Computed values

Calculations on La2Zn3In (Fmmm) with r2SCAN yield a maximum ρλ over the transport axes of 28.2 ×10⁻¹⁶ Ω m² and a spin polarisation of the current of 22 %.
With r2SCAN, we obtain for Sc2TaPd9 (P4/mmm) a L* of 83, an a* value of 1, a b* coordinate in CIELAB colour space of 1 and a chroma in the CIE L*a*b* colour space of 1.
With r2SCAN, we obtain for KClO3 (Pnma) a mean net atomic charge of K from Bader analysis of 0.90 e, a mean net atomic charge of Cl from Bader analysis of 2.17 e and a mean net atomic charge of O from Bader analysis of -1.02 e.
Calculations on MnY3S6 (Cmc21) with r2SCAN yield a B_0 of 68 GPa.
With r2SCAN shifted to the HSE06 gap+SOC, we obtain for UCa2Rb2O6 (C2/m) a direct absorption onset at α = 1 μm⁻¹ of 4.24 eV, a computed blueshift of the absorption onset from the bandgap of 0.36 eV, a direct absorption onset at α = 10 μm⁻¹ of 5.42 eV, an absorption coefficient at 589 nm from direct transitions of 0.00 per μm and a η_max of an ideal 0.5 μm thick solar cell (direct transitions only) of 0.0 %.
With r2SCAN, we obtain for Ni15Mg2Y2 (R-3m) an average volume of yttrium atoms by Bader partitioning of 14.2 Å3, an average volume of magnesium atoms by Bader partitioning of 5.3 Å3 and an average volume of nickel atoms by Bader partitioning of 13.6 Å3.
With r2SCAN, we obtain for MnVYSi2 (I-4m2) a mean interband ε″ (800–2500 nm) of 23.
With r2SCAN+SOC, we obtain for NiCaF6 (R-3) a valence-band spin splitting Δ_v of 0.00 meV, a valence-band spin-splitting strength α_v of 0.00 eV Å, a conduction-band spin splitting of 0.00 meV and a conduction-band spin-splitting coefficient α of 0.00 eV Å.
With r2SCAN, we obtain for Zn4Mg3Ca2 (Cmce) a L* of 89, an a* value of -1, a b* coordinate in CIELAB colour space of 7 and a chroma in the CIE L*a*b* colour space of 7.
With r2SCAN, we obtain for Ga6Ag5Mg (C2/m) a R(450 nm) of 72 %, a R(550 nm) of 72 %, a R(633 nm) of 75 % and a R(650 nm) of 76 %.
With r2SCAN, we obtain for BaRbPO4 (Pnma) a n(Rb 4p) per atom summed over filled states of 6.0, a normalized first moment of the occupied Rb 4p projected density of states about the VBM of -8.77 eV, a n(Ba 5p) per atom summed over filled states of 5.9, a normalized first moment of the occupied Ba 5p projected density of states about the VBM of -10.36 eV, a n(P 3p) per atom summed over filled states of 1.1 and a normalized first moment of the occupied P 3p projected density of states about the VBM of -4.33 eV.
Calculations on SrCaNiP2O8 (P-1) with r2SCAN+U yield a mean net atomic charge of Sr from Bader analysis of 1.71 e, a mean net atomic charge of Ca from Bader analysis of 1.62 e, a mean net atomic charge of Ni from Bader analysis of 1.40 e, a mean net atomic charge of P from Bader analysis of 3.86 e and a mean net atomic charge of O from Bader analysis of -1.56 e.
Calculations on ZrNiCu (Cmcm) with r2SCAN yield an electronic density of states at the Fermi level N(E_F) of 0.53 per eV per atom.
With r2SCAN, we obtain for CrMn2Ge (Fm-3m) a mean Mn spin magnetic moment including the spin polarization it induces of 3.78 Bohr magnetons and a mean Cr spin magnetic moment including the spin polarization it induces of 3.59 Bohr magnetons.
Calculations on La2Ir4AuSb3 (P-4m2) with r2SCAN yield an interband part of Im ε(ω) at a photon energy of 0.5 eV of 31, an interband part of Im ε(ω) at a photon energy of 0.75 eV of 27, an interband part of Im ε(ω) at a photon energy of 1 eV of 33, an interband part of Im ε(ω) at a photon energy of 1.25 eV of 28, an interband part of Im ε(ω) at a photon energy of 1.5 eV of 22 and an interband part of Im ε(ω) at a photon energy of 2 eV of 16.
With r2SCAN, we obtain for Zn14Co3Gd2 (R-3m) a n(Gd 5d) per atom summed over filled states of 3.0, a Gd 5d-band center vs. E_F (occupied states) of -2.27 eV, a n(Gd 4f) per atom summed over filled states of 7.0, a Gd 4f-band center vs. E_F (occupied states) of -5.41 eV, a n(Co 3d) per atom summed over filled states of 8.0 and a Co 3d-band center vs. E_F (occupied states) of -2.05 eV.